Computed values

## Mg6SnS8 [Fm-3m]
RS-DDH results
theoretical direct gap Eg,dir: 2.810 eV

## Al3InS6 [R3], on the lattice of Sc3InS6
PBEsol results
remark: doubtful
direction-averaged optical dielectric constant: 8.502
static refractive index n(0) averaged over directions: 2.916

## ordered In0.2Ga0.8P [I-4m2]
SevenNet-l3i5 (machine-learned potential) results
formation enthalpy: -0.37 eV atom⁻¹

## Rb3AuSeS [R3c]
r2SCAN results
remark: without LO-TO splitting
highest optical phonon frequency at Γ: 334 cm⁻¹